Computed values

Cd3Zn3S4Se2 in P3m1 by DFT-PBE => computed max. energy gap near E_F 0.882 eV, computed occupied-unoccupied gap 0.882 eV
B1 hafnium nitride(001), 13.5 Å thick by DFT-PBEsol => mean distance to the closest neighbouring atom 2.205 angstrom, film thickness (nucleus to nucleus) 11.42 angstrom, closest atom–atom distance 2.117 angstrom